crystal & system & theory & remark & result \\
\hline
(0001)-oriented hexagonal La$_{2}$O$_{3}$ with a hydroxyl-terminated surface carrying 10.0 OH sites per nm² & MoCl5 adsorbed on a full inhibitor layer of butanethiol (bound by BuSH + OH* → C4H9S* + H2O; 5.8 per nm²), less one molecule per cell,, supercell area of 1.20 nm² & transition-state theory on r2SCAN+rVV10 & not checked against measurements; the slab has a lower form; the surface has many forms, and lower ones may exist; with estimated vibrations & Arrhenius activation energy of molecular desorption (400 °C) 0.69 eV; log10 of the prefactor of molecular desorption in s⁻¹ (400 °C) 16.5; log10 of the rate constant of molecular desorption in s⁻¹ (250 °C) 9.9; log10 of the rate constant of molecular desorption in s⁻¹ (400 °C) 11.4; log10 of the rate constant of molecular desorption in s⁻¹ (550 °C) 12.3 \\
clean Cu(111) & tricarbonyl(1,3-cyclohexadiene)ruthenium adsorbed on a full inhibitor layer of acetylacetone (enol) (bound by Hacac → C5H7O2* + ½ H2; 2.7 per nm²), less one molecule per cell,, supercell area of 1.48 nm² & transition-state theory on optB88-vdW//r2SCAN+rVV10 & not checked against measurements; the inhibitors move aside, over an unknown barrier; with estimated vibrations & Arrhenius activation energy of molecular desorption (250 °C) 1.06 eV; log10 of the rate constant of molecular desorption in s⁻¹ (150 °C) 4.4; log10 of the rate constant of molecular desorption in s⁻¹ (250 °C) 6.8; log10 of the rate constant of molecular desorption in s⁻¹ (350 °C) 8.5 \\
clean TiN(100) surface & tris(cyclopentadienyl)lanthanum adsorbed on a full inhibitor layer of aniline (bound by aniline → C6H6N* + ½ H2; 4.5 per nm²), less one molecule per cell,, supercell area of 1.78 nm² & transition-state theory on rev-vdW-DF2//r2SCAN+rVV10 & not checked against measurements; with estimated vibrations & Arrhenius activation energy of molecular desorption (250 °C) 0.74 eV; log10 of the rate constant of molecular desorption in s⁻¹ (150 °C) 8.7; log10 of the rate constant of molecular desorption in s⁻¹ (250 °C) 10.4; log10 of the rate constant of molecular desorption in s⁻¹ (350 °C) 11.6 \\
clean Co(0001) & bis(ethylcyclopentadienyl)ruthenium adsorbed on a full inhibitor layer of trimethoxy(propyl)silane (bound by Si(nPr)(OMe)3 → SiC6H15O3* + ½ H2; 1.4 per nm²), supercell area of 1.47 nm² & transition-state theory on r2SCAN+rVV10 & not checked against measurements; the inhibitors move aside, over an unknown barrier; with estimated vibrations & Arrhenius activation energy of molecular desorption (250 °C) 0.81 eV; log10 of the prefactor of molecular desorption in s⁻¹ (250 °C) 18.2; log10 of the rate constant of molecular desorption in s⁻¹ (150 °C) 8.5; log10 of the rate constant of molecular desorption in s⁻¹ (250 °C) 10.4; log10 of the rate constant of molecular desorption in s⁻¹ (350 °C) 11.6 \\
amorphous SiO$_{2}$ after drying, with exposed, strained Si and a free OH coverage of 1.4 per nm² & bis(ethylcyclopentadienyl)ruthenium adsorbed on a full inhibitor layer of (dimethylamino)trimethylsilane (bound by SiMe3(NMe2) → SiC3H9* + C2H6N*; 0.7 per nm²), supercell area of 1.45 nm² & transition-state theory on HSE06-D3(BJ)//r2SCAN+rVV10 & not checked against measurements; one patch of a glass that a learned potential made; the slab has a lower form; with estimated vibrations & Arrhenius activation energy of molecular desorption (250 °C) 1.05 eV; log10 of the rate constant of molecular desorption in s⁻¹ (150 °C) 5.7; log10 of the rate constant of molecular desorption in s⁻¹ (250 °C) 8.1; log10 of the rate constant of molecular desorption in s⁻¹ (350 °C) 9.7 \\
clean W(110) & MoO2Br2 adsorbed on a full inhibitor layer of butanethiol (bound by BuSH → C4H9S* + ½ H2; 6.1 per nm²), supercell area of 1.48 nm² & transition-state theory on rev-vdW-DF2//r2SCAN+rVV10 & not checked against measurements; the adsorbed precursor is ionized, so this holds only at about one per cell; with estimated vibrations & Arrhenius activation energy of molecular desorption (400 °C) 0.54 eV; log10 of the rate constant of molecular desorption in s⁻¹ (250 °C) 11.8; log10 of the rate constant of molecular desorption in s⁻¹ (400 °C) 13.0 \\
amorphous Al$_{2}$O$_{3}$ surface with an OH density of 7.2 nm⁻² & MoCl5 adsorbed on a full inhibitor layer of phenylphosphonic acid (bound by PhPO3H2 + OH* → PC6H6O3* + H2O; 3.6 per nm²), supercell area of 1.11 nm² & transition-state theory on optB88-vdW//r2SCAN+rVV10 & not checked against measurements; one patch of a glass that a learned potential made; the slab has a lower form; with estimated vibrations & Arrhenius activation energy of molecular desorption (400 °C) 0.89 eV; log10 of the rate constant of molecular desorption in s⁻¹ (250 °C) 7.9; log10 of the rate constant of molecular desorption in s⁻¹ (400 °C) 9.9; log10 of the rate constant of molecular desorption in s⁻¹ (550 °C) 11.1 \\
Mo(110) with a (2×1) array of threefold-coordinated O adatoms at a coverage of 0.5 ML & MoO2Cl2 adsorbed on a full inhibitor layer of aniline (bound by aniline → C6H6N* + ½ H2; 3.9 per nm²), less one molecule per cell,, supercell area of 1.82 nm² & transition-state theory on rev-vdW-DF2//r2SCAN+rVV10 & not checked against measurements; with estimated vibrations & Arrhenius activation energy of molecular desorption (400 °C) 1.54 eV; log10 of the rate constant of molecular desorption in s⁻¹ (250 °C) 3.0; log10 of the rate constant of molecular desorption in s⁻¹ (400 °C) 6.3; log10 of the rate constant of molecular desorption in s⁻¹ (550 °C) 8.4 \\